First-principles data

Crystal, System, Functional, Remark, "log10 of the reactive sticking coefficient at 300 °C, neglecting site blocking by the layer"
the reaction HCOOH* → COOH* + H* on Ru(0001) precovered with 1.3 chd per nm², "1.59 nm² cell, chd: 1,3-cyclohexadiene", harmonic transition-state theory on RPBE//rev-vdW-DF2, the search may have missed a lower arrangement of the layer; any barrier to entering the layer is left out, -7.2
the reaction Mo(CH2CHCH2)Cp(CO)2* → MoCp(CO)2* + CH2CHCH2* on Mo(321) precovered with 10.8 H per nm², 1.67 nm² cell, harmonic transition-state theory on RPBE//rev-vdW-DF2, "may be too fast, as any rise to the separated fragments isn't counted", -13.4
decomposition of surface-bound CH3CH2I to surface-bound C2H5 and I on Rh(111) with 9.9 coadsorbed F atoms per nm², cell cross-section 1.01 nm^2, harmonic transition-state theory on optB88-vdW//rev-vdW-DF2, the same calculation in rev-vdW-DF2 missed its lab check on clean surfaces' barriers; any barrier to entering the layer is left out, 0.0
reaction Ir(MeCp)(chd)* → Ir(MeCp)* + chd* on Ir(111) precovered with 1.2 (MeCp) per nm², "1.61 nm² cell, chd: 1,3-cyclohexadiene", harmonic transition-state theory on optB88-vdW//rev-vdW-DF2, "the same calculation in rev-vdW-DF2 missed its lab check on clean surfaces' barriers; the path may rise further; any barrier to entering the layer is left out; only an estimate, as no saddle converged; may be too fast, as any rise to the separated fragments isn't counted", -4.4